formula	space group	case	method	remark	surface energy [J/m2]
(101)-oriented SnLi2S3 surface	C2/c	-	r2SCAN+rVV10	-	0.5
(001)-oriented Ca2GeO4 surface	Pbam	-	DFT-r2SCAN	-	0.8
(100)-oriented Ga2BaI6 surface	P4_2/m	-	r2SCAN+rVV10	-	0.2
(010)-oriented Fe4MnGe surface	Cmmm	-	DFT-r2SCAN	-	1.5
LaNi4Sb3O12	P1	(10-1) surface	r2SCAN+U+rVV10	-	1.3
(010)-oriented FeNbGe surface	P-62m	-	DFT-r2SCAN	-	2.2
(0001)-oriented V2TaC surface	P6_3/mmc	-	DFT-r2SCAN	-	2.6
(103)-oriented CdNaCsS2 surface	I-4m2	-	DFT-r2SCAN	may be polar	0.3
(100)-oriented NiCoSi surface	Pnma	-	DFT-r2SCAN	-	2.1
Zr5NiSn3	P63/mcm	(0001) surface, no spin	DFT-PBEsol	-	1.7
Ba3InO	Pm-3m	(110) surface	DFT-r2SCAN	-	0.5
(011)-oriented WSn4Hg3Ag8Se16 surface	P1	-	r2SCAN+rVV10	may be polar	0.4
(301)-oriented Au4Pd4Sc surface	I4/mmm	-	DFT-r2SCAN	-	1.3
ZnAlSbTe	R3m	(01-15) surface	r2SCAN+rVV10	may be polar	0.8
(111)-oriented InCo2Ge surface	Fm-3m	-	DFT-r2SCAN	-	0.9
(001)-oriented OsNiSb4 surface	C2/m	no spin	r2SCAN+rVV10	-	1.3
(111)-oriented GeSi7 surface	P-43m	-	DFT-r2SCAN	may be polar	1.6
(101)-oriented Si2BP surface	I-42d	-	DFT-r2SCAN	-	1.8
(015)-oriented Ni4La3P4 surface	Immm	no spin	DFT-r2SCAN	-	1.1
Ir2Al3	I4/mmm	(110) surface	DFT-r2SCAN	-	1.1
(10-11)-oriented Ba2SnAs2O8 surface	R-3m	-	DFT-r2SCAN	-	0.3
(101)-oriented Cd3PdRb surface	Imma	-	r2SCAN+rVV10	-	0.6
(110)-oriented chalcopyrite InAuSe2 surface	-	-	DFT-r2SCAN	perhaps lowered by a distortion	0.1
(010)-oriented LaYO4 surface	Cm	-	DFT-r2SCAN	-	1.1
(114)-oriented SnBe2SiAs4 surface	I-4	-	r2SCAN+rVV10	may be polar	1.1
(101)-oriented In8MoP7F48 surface	P-1	-	DFT-r2SCAN	-	0.1
(113)-oriented Cu2BiLa3O8 surface	Amm2	-	DFT-r2SCAN	may be polar	0.8
(301)-oriented paraelectric SbSI surface	-	-	r2SCAN+rVV10	-	0.2
InAl3P4	P-43m	(100) surface	DFT-r2SCAN	-	1.3
(112)-oriented Be8AuGe7As16 surface	I-4	-	DFT-r2SCAN	perhaps lowered by a distortion	1.0
Sr2(O2)F2	C2/m	(001) surface	r2SCAN+rVV10	-	0.6
Ca7BiZr8(BO3)16	P-1	(100) surface	DFT-r2SCAN	may be polar	0.7